Crystal & Symmetry & Functional & Remark & Total energy with respect to the P$\bar{3}$-ordered phase [meV per atom] \\
\hline
Hf6PtSn & P3 & SOGGA11 & doubtful: it includes the strain energy of another functional's geometry & 0.582 \\